rhombohedral RbLuSe2 (10-14)/cubic CsAu (110) heterostructure by r²SCAN+rVV10 with HSE06 band edges -> valence offset (film less substrate) -0.64 eV, conduction offset (film less substrate) 0.95 eV